According to DFT-r2SCAN, an O atom (bonded to 2 In, 1 Ga and 1 Zn; 3.91 Å from the defect) at an O vacancy holding one H (charge -1; as H on metal; the missing O was bonded to 2 Ga and 2 Zn; nearest metals Ga at 1.8 Å, Zn at 2.5 Å, Ga at 2.9 Å, In at 3.3 Å and Zn at 3.5 Å) in amorphous InGaZnO4 with a low mass density of 5.24 g cm⁻³ (remark: such values missed their lab check; a learned potential made the glass; it may ionize in a larger cell; metals trap two of the electrons, and in HSE06 such forms are almost never as stable as charge +1; includes a lasting rearrangement of the glass) has an electric quadrupole coupling constant C_Q of the O-17 nucleus of 3.18 MHz and an EFG tensor asymmetry of 0.51.